Calculated properties

We ran MACE-MPA-0 (machine-learned potential) on a (100)-oriented surface of tetragonal Ca2B2SiO7 (P-421m, #113) (7.1 Å film) and found that its γ_surf is 0.90 J m-2.
We ran DFT-PBEsol on a (11-20)-oriented surface of rhombohedral ordered Mg0.5Hg0.5I (R-3m, #166) (12.3 Å film) and found that its γ_surf is 0.10 J m-2.
When a (110)-oriented surface of orthorhombic Au3In3Sn2 (Pmm2, #25) (7.1 Å film) is calculated with DFT-PBEsol, the γ_surf is 0.55 J m-2.
We ran SevenNet-l3i5 (machine-learned potential) on the (110) surface of RhPt4 (I4/m) (8.7 Å film) and found that its γ_surf is 1.33 J m-2.
We ran hybrid DFT (HSE06) on a (101)-oriented surface of tetragonal V5S4 (I4/m, #87) (8.8 Å film) (remark: doubtful: it includes the strain energy of another functional's geometry) and found that its γ_surf is 1.64 J m-2.
When a (110)-oriented surface of tetragonal Co3Zn (P4/mmm, #123) (8.9 Å film) is calculated with DFT (LDA) (remark: doubtful: it includes the strain energy of another functional's geometry), the γ_surf is 2.63 J m-2.
We ran DFT (r2SCAN) on the (100) surface of Ir3Zn (Imm2) (5.4 Å film) (remark: doubtful: it includes the strain energy of another functional's geometry) and found that its γ_surf is 2.61 J m-2.
When a (100)-oriented surface of monoclinic MnPt2Cu6 (C2/m, #12) (21.0 Å film) is calculated with DFT (LDA) (remark: not the ground state; doubtful: it includes the strain energy of another functional's geometry), the γ_surf is 2.46 J m-2.
When a (001)-oriented surface of tetragonal Ti8Al (I4/mmm, #139) (3.9 Å film) is calculated with DFT (r2SCAN), the γ_surf is 1.72 J m-2.
When the (110) surface of Zr5Ti4Ir4 (I4/m) (22.4 Å film) is calculated with r²SCAN+SOC (remark: doubtful: it includes the strain energy of another functional's geometry), the γ_surf is 2.21 J m-2.
When a (001)-oriented surface of orthorhombic BaIn (Cmcm, #63) (11.0 Å film) is calculated with DFT (r2SCAN), the γ_surf is 0.50 J m-2.
We ran MACE-MPA-0 (machine-learned potential) on a (100)-oriented surface of tetragonal ThCuAsO (P4/nmm, #129) (5.9 Å film) and found that its γ_surf is 1.23 J m-2.
When a (101)-oriented surface of tetragonal WMo8 (I4/mmm, #139) (8.9 Å film) is calculated with optPBE-vdW (remark: doubtful: it includes the strain energy of another functional's geometry), the γ_surf is 3.29 J m-2.
We ran SevenNet-l3i5 (machine-learned potential) on the (010) surface of Sc3As2S (Immm) (5.3 Å film) and found that its γ_surf is 0.50 J m-2.
We ran DFT-PBEsol on the (100) surface of RbLiCl2 (Cmcm) (4.1 Å film) and found that its γ_surf is 0.21 J m-2.
We ran DFT (LDA) on a (11-20)-oriented surface of rhombohedral Ba3Au (R-3m, #166) (11.5 Å film) and found that its γ_surf is 0.68 J m-2.
We ran HISS on a (110)-oriented surface of tetragonal VNi2Zn (P4/mmm, #123) (7.2 Å film) (remark: doubtful: it includes the strain energy of another functional's geometry) and found that its γ_surf is 2.24 J m-2.
When a (110)-oriented surface of cubic MgScZrIr (F-43m, #216) (14.1 Å film) is calculated with DFT-PBEsol (remark: doubtful: the cells may differ in a second way, such as a distortion that only some of them made, so their differences needn't come from the stated change), the γ_surf is 1.03 J m-2.
When a (10-10)-oriented surface of hexagonal Zr3IrGa5 (P-62m, #189) (5.7 Å film) is calculated with PET-OMat-S (machine-learned potential), the γ_surf is 1.42 J m-2.
When a (10-11)-oriented surface of AlB2-type scandium diboride (4.3 Å film) is calculated with DFT (r2SCAN), the γ_surf is 2.52 J m-2.
When a (010)-oriented surface of orthorhombic ScAgSe2 (P212121, #19) (9.8 Å film) is calculated with optPBE-vdW, the γ_surf is 0.57 J m-2.
We ran DFT (r2SCAN) on a (110)-oriented surface of orthorhombic Ag2CdSiS2Se2 (Fmm2, #42) (8.5 Å film) and found that its γ_surf is 0.69 J m-2.
When the (001) surface of BaCu2HfSe4 (I222) (8.5 Å film) is calculated with DFT (r2SCAN), the γ_surf is 0.22 J m-2.
We ran HISS on a (111)-oriented surface of cubic Rb2ZrBr6 (Fm-3m, #225) (18.4 Å film) (remark: doubtful: it includes the strain energy of another functional's geometry) and found that its γ_surf is 0.05 J m-2.